ωB97X-D3(BJ) predicts that the transition state for the gas-phase ligand-exchange reaction IrF6 + In(CH3)3 → Ir(CH3)F5 + In(CH3)2F (quartet path, step 2 of 2) has a In-F distance (bond that the reaction forms) of 2.11 Å and a In-F Mayer bond order (bond that the reaction forms) of 0.39.